Simulation summary

With r2SCAN+rVV10, we obtain for polar orthorhombic (Pca21) ZrO2 with Ba on 3.12% of the cation sites and compensating vacancies on 1.56% of the O sites ((001) film at +3% biaxial strain, one quasi-random Zr31BaO63 cell, single domain, axis 1 the long one and 3 along the polarization as counted from fluorite) (remark: not checked against measurements) a piezoelectric stress coefficient e$_{33}$ of -2.55 C/m2, a piezoelectric stress coefficient e$_{31}$ of -4.09 C/m2, a piezoelectric stress coefficient e$_{32}$ of -2.81 C/m2, a piezoelectric stress coefficient e$_{15}$ of -0.79 C/m2 and a piezoelectric stress coefficient e$_{24}$ of 0.29 C/m2.

With DFT (PBEsol), we obtain for polar orthorhombic (Pca21) ZrO2 with Ca on 3.12% of the cation sites and compensating vacancies on 1.56% of the O sites ((001) film at 0% biaxial strain, one quasi-random Zr31CaO63 cell, single domain, axis 1 the long one and 3 along the polarization as counted from fluorite) (remark: not checked against measurements) a piezoelectric stress coefficient e$_{33}$ of -1.38 C/m2, a piezoelectric stress coefficient e$_{31}$ of -1.24 C/m2, a piezoelectric stress coefficient e$_{32}$ of -1.73 C/m2, a piezoelectric stress coefficient e$_{15}$ of -0.21 C/m2 and a piezoelectric stress coefficient e$_{24}$ of 0.73 C/m2.

With r2SCAN meta-GGA, we obtain for wurtzite Ga0.75Sc0.25N with O on 6.25% of the anion sites and compensating vacancies on 2.08% of the cation sites (stress-free, one quasi-random Ga35Sc12N45O3 cell, single domain) (remark: not checked against measurements) a piezoelectric stress coefficient e$_{33}$ of 1.44 C/m2, a piezoelectric stress coefficient e$_{31}$ of -0.56 C/m2, a piezoelectric stress coefficient e$_{15}$ of -0.26 C/m2 and an e31,f piezoelectric coefficient of a substrate-clamped film of -1.20 C/m2.

Calculations on Y,Ge-codoped polar orthorhombic (Pca2_1) ZrO$_2$ with Y on 6.25% and Ge on 3.12% of the cation sites and compensating vacancies on 1.56% of the O sites (0 GPa, Zr$_{29}$Y$_2$GeO$_{63}$ quasirandom supercell, single configuration, single domain, 1-axis on the long axis, 3-axis on the polarization vector as defined from cubic fluorite) with DFT-LDA (remark: not checked against measurements; functionals disagree widely) yield a piezoelectric stress coefficient e$_{33}$ of -1.63 C/m2.

With r2SCAN+rVV10, we obtain for wurtzite AlN with 16.7% Zn and 16.7% Zr on the cation sublattice ((0001) film, ε$_{xx}$ = ε$_{yy}$ = -1%, single SQS cell (Al$_{32}$Zn$_8$Zr$_8$N$_{48}$), single ferroelectric domain) (remark: not checked against measurements) a piezoelectric stress coefficient e$_{33}$ of 1.82 C/m2, a piezoelectric stress coefficient e$_{31}$ of -0.73 C/m2, a piezoelectric stress coefficient e$_{15}$ of -0.41 C/m2 and an e31,f piezoelectric coefficient of a substrate-clamped film of -1.53 C/m2.

With DFT (PBEsol), we obtain for polar orthorhombic (Pca21) HfO2 with Sn on 6.25% of the cation sites (stress-free, one quasi-random Hf30Sn2O64 cell, single domain, axis 1 the long one and 3 along the polarization as counted from fluorite) (remark: not checked against measurements) a piezoelectric stress coefficient e$_{33}$ of -1.53 C/m2, a piezoelectric stress coefficient e$_{31}$ of -1.94 C/m2, a piezoelectric stress coefficient e$_{32}$ of -1.50 C/m2, a piezoelectric stress coefficient e$_{15}$ of -0.30 C/m2 and a piezoelectric stress coefficient e$_{24}$ of 0.60 C/m2.

Calculations on wurtzite GaN with La on 16.7% of the cation sites ((0001) film at 0% biaxial strain, one quasi-random Ga40La8N48 cell, single domain) with r2SCAN meta-GGA (remark: not checked against measurements) yield a piezoelectric stress coefficient e$_{33}$ of 0.85 C/m2, a piezoelectric stress coefficient e$_{31}$ of -0.49 C/m2, a piezoelectric stress coefficient e$_{15}$ of -0.43 C/m2 and an e31,f piezoelectric coefficient of a substrate-clamped film of -0.79 C/m2.

With HSE06 hybrid DFT, we obtain for ZrO$_2$:(In,Nb) in the polar Pca2₁ phase, on 3.12% and 3.12% of cation sites respectively (0 GPa, Zr$_{30}$InNbO$_{64}$ quasirandom supercell, single configuration, single domain, 1-axis on the long axis, 3-axis on the polarization vector as defined from cubic fluorite) (remark: not checked against measurements) a piezoelectric stress coefficient e$_{33}$ of -1.48 C/m2, a piezoelectric stress coefficient e$_{31}$ of -2.37 C/m2, a piezoelectric stress coefficient e$_{32}$ of -1.89 C/m2, a piezoelectric stress coefficient e$_{15}$ of -0.37 C/m2 and a piezoelectric stress coefficient e$_{24}$ of 0.65 C/m2.